Calculated properties

formula	system	method	remark	percolation barrier for migration, referenced to the deepest site, charge +2 [eV]
V_O in low-density a-InGaZnO4 (4.75 g/cm³)	average over samples	HSE06 (relaxed in HSE06)	a learned potential made the glass; not checked against measurements	1.62